formula  space group  case  functional  remark  substitution energy [eV]
gray tin (Sn)  -  $\mathrm{Ni_{Sn}}$, substituted fraction x = 1/32  LDA  doubtful  1.7
orthorhombic Ni$_3$MnCa$_2$As$_4$  No. 21  $\mathrm{P_{As}}$ (site 1 of 3), substituted fraction x = 1/12  PBEsol  -  -0.4
tetragonal PdIrGe  No. 129  $\mathrm{Co_{Ir}}$, substituted fraction x = 1/8  PBEsol  -  -0.3
L12 Cu$_3$Pt  -  $\mathrm{Fe_{Cu}}$, substituted fraction x = 1/24  r2SCAN+rVV10  -  0.0
trigonal Cd$_2$MgS$_2$Te  No. 156  $\mathrm{As_{S}}$ (next to 1 Cd and 3 Mg), substituted fraction x = 1/18  PET-OMAD-S (machine-learned potential)  -  2.1
tetragonal ZnTi$_2$Sb$_3$  No. 115  $\mathrm{Cd_{Zn}}$, substituted fraction x = 1/4  r2SCAN  -  0.6
NbIr  P4/mmm  Na substituting for Ir, 1 in 16  SOGGA  doubtful: it includes the strain energy of another functional's geometry  3.9
Te2O3F2  P-1  Se substituting for O (site 3 of 3), 1 in 12  PBEsol  doubtful: it includes the strain energy of another functional's geometry  2.8
Ga3As2Sb  P31m  Ge substituting for As (site 2 of 2), 1 in 12  HSE06  doubtful  1.3
ScZr2As  Cmcm  Sb substituting for As, 1 in 6  PBEsol  -  1.1
tetragonal GaCuSiSe$_4$  No. 82  $\mathrm{Zn_{Ga}}$, substituted fraction x = 1/5  r2SCAN  -  0.6
thortveitite-type Lu$_2$Si$_2$O$_7$  -  $\mathrm{Hf_{Lu}}$, substituted fraction x = 1/6  MS0  doubtful: it includes the strain energy of another functional's geometry  2.8
cubic NbAu$_3$Te$_4$  No. 215  $\mathrm{Pb_{Au}}$, substituted fraction x = 1/12  PET-OMat-S (machine-learned potential)  -  0.7
orthorhombic perovskite TiCaO$_3$  -  $\mathrm{Y_{Ca}}$, substituted fraction x = 1/8  MS1  doubtful: it includes the strain energy of another functional's geometry  -0.8
cubic Co$_{21}$Mn$_2$B$_6$  No. 225  $\mathrm{Cu_{Co}}$ (3-fold site), substituted fraction x = 1/21  HSE06  doubtful: it includes the strain energy of another functional's geometry  -0.4
Ti$_2$TeSe$_6$  -  $\mathrm{Po_{Te}}$ in a sheet, substituted fraction x = 1/5  PET-MAD-S 1.6 (machine-learned potential)  -  -0.2
monoclinic InTlNa$_2$S$_4$  No. 10  $\mathrm{Hg_{Tl}}$, substituted fraction x = 1/4  WC  doubtful: it includes the strain energy of another functional's geometry  0.3
BaCu4Se3  Cmcm  Cl substituting for Se (6-fold site), 1 in 12  PBEsol  -  0.5
Ge  -  $\mathrm{Ru_{Ge}}$, substituted fraction x = 1/54  PBEsol  -  1.4
zeta′-SnAu$_5$  -  $\mathrm{Ni_{Sn}}$, substituted fraction x = 1/4  LDA  doubtful: it includes the strain energy of another functional's geometry  1.2
La2AuCu4Si3  C222  Al substituting for Si (5-fold site), 1 in 9  HSE06  doubtful: it includes the strain energy of another functional's geometry  0.6
Ba4BiSe2  I41/amd  P substituting for Se, 1 in 8  PBEsol  -  1.2
monoclinic TiZrSe$_4$  No. 10  $\mathrm{W_{Ti}}$, substituted fraction x = 1/4  rVV10  -  3.0
orthorhombic MoTiW2Te8  Pmm2  bismuth on the titanium site, 1 in every 4 substituted  r2SCAN  doubtful: it includes the strain energy of another functional's geometry  3.5